At the r2SCAN+rVV10 level, AcLa3Rb4Te8 (space group #166) shows a Rb 4p electron count per atom (filled states) of 6.0, a barycentre of the filled part of the Rb 4p band referenced to the valence band edge Ev of -10.66 eV, a La 5d electron count per atom (filled states) of 1.8, a La 4f electron count per atom (filled states) of 0.2, a barycentre of the filled part of the La 4f band referenced to the valence band edge Ev of -0.64 eV and an Ac 6d electron count per atom (filled states) of 1.9.
According to r²SCAN, Os6Eu4O19 (space group #197) has a Eu 5d electron count per atom (filled states) of 0.9, an occupied Eu 5d band center relative to the Fermi level of -4.54 eV, a Eu 4f electron count per atom (filled states) of 6.5, an occupied Eu 4f band center relative to the Fermi level of -0.82 eV, an Os 5d electron count per atom (filled states) of 5.5 and an occupied Os 5d band center relative to the Fermi level of -4.90 eV.
At the r²SCAN level, SnZn2La2 (space group #127) shows a La 5d electron count per atom (filled states) of 2.5, an occupied La 5d band center relative to the Fermi level of -1.73 eV, a La 4f electron count per atom (filled states) of 0.1, an occupied La 4f band center relative to the Fermi level of -1.25 eV, a Zn 3d electron count per atom (filled states) of 9.9 and an occupied Zn 3d band center relative to the Fermi level of -7.42 eV.
According to r2SCAN+rVV10, Bi4AgRhLa2 (space group #115) has a La 5d electron count per atom (filled states) of 2.2, a La 4f electron count per atom (filled states) of 0.2, an occupied La 4f band center relative to the Fermi level of -1.53 eV, a Rh 4d electron count per atom (filled states) of 8.5, an occupied Rh 4d band center relative to the Fermi level of -1.86 eV and an Ag 4d electron count per atom (filled states) of 9.8.
At the r2SCAN+rVV10 level, Bi3TiBa3 (space group #64) shows a Ba 5p electron count per atom (filled states) of 6.0, an occupied Ba 5p band center relative to the Fermi level of -14.42 eV, a Ti 3d electron count per atom (filled states) of 2.8, an occupied Ti 3d band center relative to the Fermi level of -1.83 eV, a Bi 6s electron count per atom (filled states) of 1.8 and an occupied Bi 6s band center relative to the Fermi level of -10.68 eV.
At the r²SCAN level, MoTaTi2 (space group #71) shows a Ti 3d electron count per atom (filled states) of 2.9, an occupied Ti 3d band center relative to the Fermi level of -1.35 eV, a Ta 5d electron count per atom (filled states) of 4.0, an occupied Ta 5d band center relative to the Fermi level of -1.82 eV, a Mo 4d electron count per atom (filled states) of 5.5 and an occupied Mo 4d band center relative to the Fermi level of -1.86 eV.
According to r²SCAN, BiY2SbO8 (space group #65) has a Sb 5s electron count per atom (filled states) of 0.7, a barycentre of the filled part of the Sb 5s band referenced to the valence band edge Ev of -7.62 eV, a Sb 5p electron count per atom (filled states) of 1.1, a barycentre of the filled part of the Sb 5p band referenced to the valence band edge Ev of -4.35 eV, an O 2p electron count per atom (filled states) of 5.0 and a barycentre of the filled part of the O 2p band referenced to the valence band edge Ev of -2.08 eV.
According to r²SCAN, Zr2O (space group #149) has a Zr 4d electron count per atom (filled states) of 2.8, an occupied Zr 4d band center relative to the Fermi level of -2.13 eV, an O 2p electron count per atom (filled states) of 4.8 and an occupied O 2p band center relative to the Fermi level of -7.13 eV.
According to r2SCAN+rVV10, YLa2CaAs4 (space group #10) has a La 5d electron count per atom (filled states) of 2.0, a La 4f electron count per atom (filled states) of 0.2, an occupied La 4f band center relative to the Fermi level of -0.76 eV, an Y 4d electron count per atom (filled states) of 1.9, an As 4s electron count per atom (filled states) of 1.6 and an occupied As 4s band center relative to the Fermi level of -9.27 eV.
According to r2SCAN+rVV10, C12H20Si2 (space group #20) has a Si 3p electron count per atom (filled states) of 2.1, a barycentre of the filled part of the Si 3p band referenced to the valence band edge Ev of -3.10 eV, a C 2p electron count per atom (filled states) of 3.4, a barycentre of the filled part of the C 2p band referenced to the valence band edge Ev of -4.08 eV, a H 1s electron count per atom (filled states) of 0.7 and a barycentre of the filled part of the H 1s band referenced to the valence band edge Ev of -5.12 eV.
According to r²SCAN, Ni9Ge2Si (space group P4/mmm) has a Ni 3d electron count per atom (filled states) of 8.9, an occupied Ni 3d band center relative to the Fermi level of -2.07 eV, a Ge 4s electron count per atom (filled states) of 1.5, an occupied Ge 4s band center relative to the Fermi level of -9.84 eV, a Ge 4p electron count per atom (filled states) of 3.0 and an occupied Ge 4p band center relative to the Fermi level of -5.01 eV.
At the r²SCAN level, Mo2Ta (space group #139) shows a Ta 5d electron count per atom (filled states) of 3.9, an occupied Ta 5d band center relative to the Fermi level of -2.40 eV, a Mo 4d electron count per atom (filled states) of 5.2 and an occupied Mo 4d band center relative to the Fermi level of -2.44 eV.
According to r²SCAN, D019 AlTi3 has a Ti 3d electron count per atom (filled states) of 2.9, an occupied Ti 3d band center relative to the Fermi level of -1.16 eV, an Al 3p electron count per atom (filled states) of 2.6 and an occupied Al 3p band center relative to the Fermi level of -2.34 eV.
At the r²SCAN level, descloizite (PbZnVO5H) shows a V 3d electron count per atom (filled states) of 2.9, a barycentre of the filled part of the V 3d band referenced to the valence band edge Ev of -3.39 eV, an O 2p electron count per atom (filled states) of 4.9, a barycentre of the filled part of the O 2p band referenced to the valence band edge Ev of -2.73 eV, a H 1s electron count per atom (filled states) of 0.3 and a barycentre of the filled part of the H 1s band referenced to the valence band edge Ev of -6.35 eV.
According to r²SCAN, PtIrBa6 (space group #148) has a Ba 5p electron count per atom (filled states) of 6.0, an occupied Ba 5p band center relative to the Fermi level of -14.21 eV, an Ir 5d electron count per atom (filled states) of 8.9, an occupied Ir 5d band center relative to the Fermi level of -1.85 eV, a Pt 5d electron count per atom (filled states) of 9.5 and an occupied Pt 5d band center relative to the Fermi level of -2.86 eV.
At the r²SCAN level, RbTa3O12Te2 (space group #57) shows a Rb 4p electron count per atom (filled states) of 6.0, a barycentre of the filled part of the Rb 4p band referenced to the valence band edge Ev of -8.61 eV, a Ta 5d electron count per atom (filled states) of 2.3, a barycentre of the filled part of the Ta 5d band referenced to the valence band edge Ev of -3.72 eV, a Te 5s electron count per atom (filled states) of 1.4 and a barycentre of the filled part of the Te 5s band referenced to the valence band edge Ev of -7.81 eV.
According to r²SCAN, Pt9CrTa2 (space group #123) has a Ta 5d electron count per atom (filled states) of 3.8, an occupied Ta 5d band center relative to the Fermi level of -4.39 eV, a Cr 3d electron count per atom (filled states) of 4.9, an occupied Cr 3d band center relative to the Fermi level of -1.62 eV, a Pt 5d electron count per atom (filled states) of 8.9 and an occupied Pt 5d band center relative to the Fermi level of -4.05 eV.
According to r2SCAN+U+rVV10, MoKOCl4 (space group #14) has a K 3p electron count per atom (filled states) of 6.0, a barycentre of the filled part of the K 3p band referenced to the valence band edge Ev of -11.63 eV, a Mo 4d electron count per atom (filled states) of 3.8, a barycentre of the filled part of the Mo 4d band referenced to the valence band edge Ev of -3.82 eV, an O 2p electron count per atom (filled states) of 4.4 and a barycentre of the filled part of the O 2p band referenced to the valence band edge Ev of -3.95 eV.
At the r²SCAN level, SnZn2SiAs4 (space group #82) shows a Zn 3d electron count per atom (filled states) of 10, a barycentre of the filled part of the Zn 3d band referenced to the valence band edge Ev of -6.94 eV, a Sn 5s electron count per atom (filled states) of 1.3, a barycentre of the filled part of the Sn 5s band referenced to the valence band edge Ev of -8.03 eV, a Sn 5p electron count per atom (filled states) of 2.2 and a Si 3p electron count per atom (filled states) of 2.4.
At the r2SCAN+rVV10 level, C14H10BrNO2 (space group #2) shows a C 2p electron count per atom (filled states) of 2.7, a barycentre of the filled part of the C 2p band referenced to the valence band edge Ev of -4.93 eV, a H 1s electron count per atom (filled states) of 0.7, a barycentre of the filled part of the H 1s band referenced to the valence band edge Ev of -5.69 eV, an O 2p electron count per atom (filled states) of 4.4 and a barycentre of the filled part of the O 2p band referenced to the valence band edge Ev of -4.55 eV.
At the r²SCAN level, Fe3ScGe2 (space group #194) shows a Sc 3d electron count per atom (filled states) of 2.0, an occupied Sc 3d band center relative to the Fermi level of -2.09 eV, a Fe 3d electron count per atom (filled states) of 6.8, an occupied Fe 3d band center relative to the Fermi level of -2.68 eV, a Ge 4s electron count per atom (filled states) of 1.5 and an occupied Ge 4s band center relative to the Fermi level of -9.53 eV.
At the r²SCAN level, Ir2LaP2 (space group #139) shows a P 3p electron count per atom (filled states) of 3.4 and an occupied P 3p band center relative to the Fermi level of -4.77 eV.
According to r2SCAN+U, SrMgFe(PO4)2 (space group P-1) has a Fe 3d electron count per atom (filled states) of 6.2, a barycentre of the filled part of the Fe 3d band referenced to the valence band edge Ev of -3.31 eV, a P 3p electron count per atom (filled states) of 1.0, a barycentre of the filled part of the P 3p band referenced to the valence band edge Ev of -6.80 eV, an O 2p electron count per atom (filled states) of 5.1 and a barycentre of the filled part of the O 2p band referenced to the valence band edge Ev of -4.54 eV.
At the r²SCAN level, InAg2Sr3Ba3 (space group #189) shows an In 5p electron count per atom (filled states) of 3.7 and an occupied In 5p band center relative to the Fermi level of -1.06 eV.
According to r²SCAN, HfBaGeO5 (space group #15) has a Ba 5p electron count per atom (filled states) of 5.9, a barycentre of the filled part of the Ba 5p band referenced to the valence band edge Ev of -9.94 eV, a Hf 5d electron count per atom (filled states) of 1.7, a barycentre of the filled part of the Hf 5d band referenced to the valence band edge Ev of -2.71 eV, a Ge 4s electron count per atom (filled states) of 0.5 and a barycentre of the filled part of the Ge 4s band referenced to the valence band edge Ev of -6.74 eV.
At the r²SCAN level, CaAgAu4 (space group F-43m) shows an Ag 4d electron count per atom (filled states) of 9.9, an occupied Ag 4d band center relative to the Fermi level of -4.53 eV, an Au 5d electron count per atom (filled states) of 9.8 and an occupied Au 5d band center relative to the Fermi level of -4.83 eV.
At the r²SCAN level, Sn2AuSr (space group #11) shows an Au 5d electron count per atom (filled states) of 9.7, an occupied Au 5d band center relative to the Fermi level of -5.11 eV, a Sn 5s electron count per atom (filled states) of 1.6, an occupied Sn 5s band center relative to the Fermi level of -7.48 eV, a Sn 5p electron count per atom (filled states) of 3.1 and an occupied Sn 5p band center relative to the Fermi level of -2.86 eV.
According to r2SCAN+rVV10, Al2BiP (space group I-42d) has an Al 3p electron count per atom (filled states) of 1.8, a Bi 6s electron count per atom (filled states) of 1.5, a barycentre of the filled part of the Bi 6s band referenced to the valence band edge Ev of -10.70 eV, a Bi 6p electron count per atom (filled states) of 3.6, a barycentre of the filled part of the Bi 6p band referenced to the valence band edge Ev of -2.13 eV and a P 3p electron count per atom (filled states) of 3.9.
At the r2SCAN+rVV10 level, C10H20I2Si2 (space group P-1) shows a Si 3p electron count per atom (filled states) of 1.9, a C 2p electron count per atom (filled states) of 3.5, a H 1s electron count per atom (filled states) of 0.6, a barycentre of the filled part of the H 1s band referenced to the valence band edge Ev of -4.76 eV, an I 5p electron count per atom (filled states) of 5.0 and a barycentre of the filled part of the I 5p band referenced to the valence band edge Ev of -1.79 eV.
According to r²SCAN, CuNiHf (space group #63) has a Hf 5d electron count per atom (filled states) of 3.2, an occupied Hf 5d band center relative to the Fermi level of -2.60 eV, a Ni 3d electron count per atom (filled states) of 8.8, an occupied Ni 3d band center relative to the Fermi level of -2.37 eV, a Cu 3d electron count per atom (filled states) of 9.7 and an occupied Cu 3d band center relative to the Fermi level of -3.31 eV.
At the r2SCAN+rVV10 level, C30H22Cl2N2O4Pt (space group P-1) shows a C 2p electron count per atom (filled states) of 2.7, a barycentre of the filled part of the C 2p band referenced to the valence band edge Ev of -5.32 eV, an O 2p electron count per atom (filled states) of 4.3, a barycentre of the filled part of the O 2p band referenced to the valence band edge Ev of -4.75 eV, a Cl 3p electron count per atom (filled states) of 5.5 and a barycentre of the filled part of the Cl 3p band referenced to the valence band edge Ev of -2.31 eV.
According to r²SCAN, Ga2RhLa5 (space group #55) has a Ga 4s electron count per atom (filled states) of 1.2, an occupied Ga 4s band center relative to the Fermi level of -5.65 eV, a Ga 4p electron count per atom (filled states) of 2.2 and an occupied Ga 4p band center relative to the Fermi level of -1.03 eV.